## aqueous cleavage of the Si-O bond of Si(CH3)2-O in the ring Si(CH3)2O(SiH2O) (a cluster model of a low-k organosilicate) by acid hydrolysis with H3O⁺, 3 further explicit waters, etchant at 1 mol/L, associative path
ωB97M-V/SMD//B3LYP-D4 results
remark: this method missed its lab check; probably too high, as the hydronium must stay beside the bond
Gibbs energy change ΔG for forming the prereaction complex from the separated reactants at 25 °C: 36.7 kJ mol⁻¹
ΔG‡(TS1) vs. separated reactants (Si–O formation, 25 °C): 47.4 kJ mol⁻¹
Gibbs free energy of the intermediate (adduct) relative to the separated reactants at 25 °C: 46.4 kJ mol⁻¹
Gibbs energy of the Si–O cleavage/H-transfer transition state TS2 at 25 °C relative to the reactants at infinite separation: 47.8 kJ mol⁻¹
ΔG_PC relative to isolated reactants (T = 25 °C): -54.6 kJ mol⁻¹

## subsurface interstitial O under the Al/Ru-terminated RuAl(110) surface, 1.3 O atoms/nm², most stable site 2.15 to 4.3 Å deep
rev-vdW-DF2 results
maximum atomic displacement d_max in the host: 0.32 Å
elastic energy of the host crystal: 1.11 eV

## monoclinic ZrO2 in P21/c, Ni on Zr's site, charge +1, spin 1/2, about C1 symmetry, nucleus: Zr with 7 O at 2.04 to 2.26 Å, 4.23 Å from the atom with the most spin
PBEsol on HSE06 geometries results
remark: a lower, rearranged state exists
integrated spin magnetization in the atom's Voronoi volume: -0.001 electrons

## alpha-aluminium oxide, Cr-for-Al substitution, charge -2, spin 5/2, about C3 symmetry, nucleus: Al with 6 O at 1.80 to 2.10 Å, 2.87 Å from the atom with the most spin, mean of 3 alike
r2SCAN on HSE06 geometries results
remark: the sign means little, as η is near 1
²⁷Al quadrupolar coupling constant: -3.21 MHz

## titanium monosilicide (TiSi) in Pnma, #62, missing Ti atom next to interstitial H
LAK + defect scattering theory results
remark: not checked against measurements; only the initial slope, as a whole at.% may add far less
average residual resistivity per at.% over crystal directions, dilute limit: 101 μΩ cm per at.%

## an extra Ru atom in amorphous CaMgSi2O6, charge +1, Fermi level at mid-gap, mean over cells' lowest sites
r²SCAN results
remark: not checked against measurements; a learned potential made the glass
heat of solution relative to bulk Ru: 3.60 eV
solution energy referenced to the isolated Ru atom: -2.67 eV

## elimination of one N(CH3)2 ligand from surface-bound Mo((CH3)3CN)2(N(CH3)2)2, leaving Mo((CH3)3CN)2(N(CH3)2)* and N(CH3)2* on Mo(321) with a 5.4 Si/nm² precoverage, 1.67 nm² cell
harmonic transition-state theory on RPBE//rev-vdW-DF2 results
remark: may be too fast, as any rise to the separated fragments isn't counted
log10 of the reactive sticking coefficient at 300 °C: -23.4

## HBr-induced splitting of In(OH)2(H2O)-SbH2 (InSb model cluster) at its In–Sb bond under aqueous conditions, 3 further explicit waters, etchant at 1 mol/L, its parts already together, a path on which the metal first binds the new group
LC-ωPBE-D3(BJ)/SMD//B3LYP-D4 results
remark: this method missed its lab check; includes the metal's uptake of water; the metal may hold too few waters
Gibbs energy change ΔG for forming the prereaction complex from the separated reactants at 25 °C: -53.5 kJ mol⁻¹
Gibbs free energy at 25 °C of intermediate Int1 (after the metal binds a new ligand other than water, before bond cleavage) referenced to the infinitely separated reactants: -75.3 kJ mol⁻¹
G_rel of the 2nd TS (H transfer, 25 °C, reference: reactants at infinite separation): 41.8 kJ mol⁻¹
relative free energy of the bond-intact second intermediate bearing a new non-aqua ligand on the metal (25 °C, sum of isolated reactants set to zero): -7.8 kJ mol⁻¹
free energy at 25 °C of the third activated complex (cleavage of the In-Sb bond) with the separated reactants taken as zero: 9.4 kJ mol⁻¹
ΔG_PC relative to isolated reactants (T = 25 °C): -18.9 kJ mol⁻¹

## hafnium dioxide (HfO2) in Pca21, #29, interstitial H next to a Ta-for-Hf substitution, charge -3, C1 symmetry, local vibrational mode: the highest of 3
r²SCAN results
deuterium isotopic shift Δν in the harmonic approximation (D substituted for the defect H): -555.1 cm⁻¹
harmonic H/D frequency ratio with the defect's H replaced by D: 1.407

## reaction Al(C2H5)2(dmap)* → Al(C2H5)(dmap)* + C2H5* on Al/Cu-terminated θ-CuAl2(101), dmap: 1-dimethylamino-2-propoxide
r2SCAN+rVV10//rev-vdW-DF2 results
remark: this method puts whole depositions too far uphill
reaction energy relative to isolated adsorbed species, without coadsorbate interactions: -0.70 eV

## ditantalum silicide (Ta2Si) in I4/mcm, #140, freestanding 0.72 nm thick membrane with (100) surface orientation, made, 7 atomic layers, both faces Si-terminated, 300 K, current along [010]
PBEsol + non-self-consistent spin-orbit coupling on rescaled r2SCAN geometries results
remark: not checked against measurements
Sharvin conductance per unit width with E_F shifted by -0.2 eV: 3.38 G₀/nm
Sharvin conductance per unit width with E_F shifted by -0.1 eV: 3.95 G₀/nm
Sharvin conductance per unit width with E_F shifted by +0.1 eV: 3.44 G₀/nm
Sharvin conductance per unit width with E_F shifted by +0.2 eV: 2.86 G₀/nm

## Co diffusion along the coherent interface of Cu(111) with two sheets of h-BN, matched at 1:1 surface cells, rotated by 0°, BN strained by 0.7% and 0.7%
RPBE+D4 results
remark: the same calculation in r2SCAN missed its lab check; an idealized interface; its electronic state is unsure; its dispersion energy is unsure
relative energy of the Co interstitial or interstitialcy, referenced to the most stable Co state there: 1.20 eV

## Zn at the Σ11 (113)[1-10] symmetric tilt grain boundary in fcc Al, substituting for Al, 1.08 solute atoms per nm²
PBEsol + Landauer transport results
remark: the same calculation in r2SCAN missed its lab check on pure metals' clean boundaries; may not be converged
additional specific resistance due to the solute: 0.009 fΩ m²
RA product: 0.299 fΩ m²
average electron reflection coefficient: 31.2 %
specific Landauer conductance (per unit area): 1.043 ×10¹⁵ S/m²

## ordered Hf0.5Zr0.5O2 in P-1, #2, interstitial Ag, an ordered alloy
HSE06 results
shortest Ag–O separation, defect charge +3: 1.95 Å
shortest Ag–O separation, defect charge +2: 2.07 Å
shortest Ag–O separation, defect charge +1: 2.13 Å
shortest Ag–O separation, defect charge -1: 2.12 Å

## nickel disilicide (NiSi2) in Fm-3m, #225, freestanding 1.55 nm thick membrane with (111) surface orientation, made, 15 atomic layers, both faces Si-terminated and cut 0.78 Å above the next Ni layer, 300 K, current along [10-1]
PBEsol on rescaled r2SCAN geometries results
remark: not checked against measurements
electrical conductivity normalized to the bulk value for the same constant relaxation time: 0.824

## Si(100)(2×1)-Cl, one Cl atop each dimer atom, etch step (*Si)2(*SiCl)SiCl + Cl(g) → (*Si)2SiCl2 + *SiCl• (Cl• breaking the Si-Si dimer bond; biaxially strained by -2%), 1.14 nm² cell
r2SCAN+rVV10 results
remark: this method missed its lab check on barriers; a barrierless path may exist; semilocal DFT tends to lower or remove radicals' barriers; the saddle may be that of another motion
barrier height for the reverse reaction: 1.13 eV